compound  system  method  remark  E_diss at 0 K [eV]
the gas-phase dissociation AsH2(NEt2)⁻ → AsH2⁻ + NEt2  -  ωB97M-V//ωB97X-D3(BJ)  not checked against measurements; the ion is at best metastable  0.36
reaction TaClBr⁺(g) → TaBr⁺(g) + Cl(g)  -  ωB97M-V//ωB97X-D3(BJ)  not checked against measurements  4.82
gas-phase reaction Ni(NH₃)⁺ → Ni + NH₃⁺  -  ωB97M-V//ωB97X-D3(BJ)  not checked against measurements  5.19
breakup of the free negative ion AlCl(NH₂)₂⁻ into Al(NH₂)₂ and Cl⁻ fragments  -  ωB97M-V//ωB97X-D3(BJ)  not checked against measurements; the ion is at best metastable  1.65
dissociation of P(NCO)₃⁺ into P(NCO)₂⁺ and NCO in the gas phase  -  ωB97M-V//ωB97X-D3(BJ)  not checked against measurements  2.24
CoHCl⁺(g) dissociating from its rearranged geometry to CoCl⁺(g) and H(g)  -  ωB97M-V//ωB97X-D3(BJ)  not checked against measurements  2.87
dissociation of gaseous SiCl₂I₂⁺ into SiCl₂I and I⁺  -  ωB97M-V//ωB97X-D3(BJ)  not checked against measurements  3.84
gas-phase dissociation nOctSH⁺ → CH3CH2CH2CH2CH2CH2CH2CHSH⁺ + H  parent molecule: 1-octanethiol  ωB97M-V//ωB97X-D3(BJ)  not checked against measurements  1.87